First-principles data

CaSiO3 (C2/c) | r²SCAN | formation energy -3.2 eV/atom; vs observed: CaSiO3 (triclinic, P-1): formation enthalpy -1635 kJ/mol
paraelectric Al₂BaO₄ | r²SCAN | bulk modulus 94 GPa